Calculated properties

Q: What does HSE06 on r2SCAN geometries give for an In atom (bonded to 6 O; 3.82 Å from the defect) at interstitial H (charge -1; as H on metal; nearest metals In at 1.8 Å, In at 1.9 Å, In at 2.6 Å, Zn at 3.2 Å and In at 3.6 Å) in a-InGaZnO4 model prepared by cooling at 270 K/ps (remark: such values missed their lab check, which had only other elements; a learned potential made the glass; usually not the lowest form at this charge)?
A: The ¹¹⁵In nuclear quadrupole coupling constant (C_Q) is -194 MHz.